W2Ga(01-11) [P-3m1] was studied in DFT (r2SCAN) (remark: on (01−11), next to Ga and W), where its dissociation barrier of adsorbed N2 (r2SCAN) equals 0.87 eV, its r2SCAN dissociative adsorption energy of N2 (adjacent fragments) equals -1.98 eV and its DFT-r2SCAN transition-state energy for bond cleavage in N2 equals -0.085 eV.